Computed values

## Ga2 Ir3 La3(0 1 0) slab (#63), 11.8 Å slab
r²SCAN results
surface energy: 0.9 J/m²

## As4 Ga5 In1 P2 (#25), Hg atom occupying a Ga lattice site (HgGa) (site 1 of 5), 1 out of 10
optB88-vdW results
remark: doubtful: it includes the strain energy of another functional's geometry
substitution energy: 1.8 eV

## Au4 Pt1 Sc5 (#123)
GGA-PBEsol results
remark: without LO-TO splitting
highest zone-center phonon: 267 cm⁻¹

## Ba2 Bi2 Cd1 (#36)
HSE results
formation energy: -0.9 eV per atom

## Nb2 Pt1 S8 Sn1 (#6), freestanding sheet, 2-layer
LDA results
density of states within about 0.2 eV of the Fermi level: 0.343 states/eV per atom

## Li7 O6 Ta1 (#146), Ge atom occupying a Ta lattice site (GeTa), 1 out of 4
r²SCAN results
net spin moment of the cell: 1 μB
largest spin moment on one atom: 0.171 μB

## Co1 I1 S1 (#12), freestanding sheet, 2-layer
evGW0@r2SCAN results
theoretical smallest direct gap: 1.878 eV

## Sc4MoAl3 (I4/mmm), neutral Sc vacancy, 32-atom cell
r2SCAN+SOC results
density of states within about 0.4 eV of the Fermi level: 0.667 states/eV per atom